DFT results

crystal, space group, method, states at the Fermi level per eV per atom of its element (U 6d), states at the Fermi level per eV per atom of its element (U 5f), states at the Fermi level per eV per atom of its element (Zr 4d), states at the Fermi level per eV per atom of its element (S 3p)
Rb2U2ZrS6, C2/m, r2SCAN+rVV10, 0.059, 0.48, 0.099, 0.027